First-principles data

According to r2SCAN meta-GGA, the recoil ejection of H from the surface of fluorinated monoclinic HfO2(001), with 7.6 bridging F per nm², then modified (added HF: 0.9 per nm²) (H knocked outward at 0° to the surface normal, starting 0.04 Å below the highest atom, 1 H-O bond to the substrate, 1.06 nm² supercell at 0 K) (remark: not checked against measurements) has an energy to remove a neutral H atom to infinity without relaxation of 5.41 eV.

According to HSE06-D3(BJ)//r²SCAN+rVV10 with a CCSD(T) cluster correction, the reaction O-SiH2(NHtBu)* + NH2 → O-SiH(NHtBu)* + NH3 (hydrogen abstraction by a radical; following O-H* + SiH2(NHtBu)2 → O-SiH2(NHtBu)* + tBuNH2; the grafted Si is bonded to one O of the surface) on α-cristobalite SiO2(101) with 4.9 single silanols per nm² (1.63 nm² cell) (remark: not checked against measurements; no other adsorption site was searched) has a reactant E_ad (negative for exothermic adsorption) of -0.48 eV.